Simulation summary

## low-density amorphous InGaZnO4 (4.75 g/cm³), Ga atom (bonded to 4 O; 3.83 Å from the defect) at interstitial H (charge -1; as a hydroxyl; nearest metals Ga at 2.4 Å, In at 2.5 Å, Zn at 2.7 Å, In at 2.9 Å and In at 3.0 Å)
HSE06 on r2SCAN geometries results
remark: such values missed their lab check; a learned potential made the glass; metals trap two of the electrons, and in HSE06 such forms are almost never as stable as charge +1; the sign means little, as η is near 1
⁷¹Ga quadrupolar coupling constant C_Q: 13.3 MHz